Calculated properties

compound & system & method & remark & result \\
\hline
bare Ge(100), with buckled dimers (p(2×2)) & O atom (bonded to C; one of 2 alike) of intact adsorbed CoCp(CO)2, coverage 0.78 per nm² & r2SCAN ΔSCF on r2SCAN+rVV10 geometries & its lab check passed, but had no case like this; less sure, as electrons probably drifted into a level that the hole pulls down & O 1s binding energy (referenced to the vacuum level of the adsorbate-free surface, calibrated to one measured line) 538.70 eV \\
CaTiO$_3$ (perovskite, 8 f.u. cell, 6 Ba in place of Ca, 6 Zr in place of Ti) & one quasi-random cell, stress-free, space group P1, pseudocubic axes a ≤ b ≤ c & PBEsol on r2SCAN+rVV10 geometries & this method missed its lab check & electronic contribution to the permittivity along a 5.12; electronic dielectric constant ε$_∞$ along b 5.12; ε$_∞$ (E ∥ c) 4.95 \\